Computed values

Within r²SCAN, Y<sub>3</sub>Ge<sub>4</sub> (yttrium germanide) in #63 is found to have a second-highest principal plasma energy divided by the highest of 0.95, a total solar absorptance of a smooth, flat surface of 47 %, a daylight transmittance at a film thickness of 10 nm of 24 %, a −ε<sub>1</sub>/ε<sub>2</sub> at 633 nm of 0.00, a reflectivity R(λ = 633 nm) of 54 % and a polarization contrast in reflectance at 633 nm of 9 points.

The (20-1) surface of Ho2O3 in C2/m was studied in r²SCAN+rVV10, where its surface energy per unit area equals 1.17 J/m^2.

Within anisotropic Eliashberg theory in r²SCAN, CaNi<sub>5</sub>Si<sub>2</sub> (calcium nickel silicide) in #71 is found to have an anisotropic Eliashberg Tc with the r2SCAN functional (incl. SOC correction, if any) of 0.0 K.

KBaGdMo<sub>3</sub>O<sub>12</sub> in #9 was studied in r²SCAN+U, where its volume per atom equals 15.2 Å^3/atom.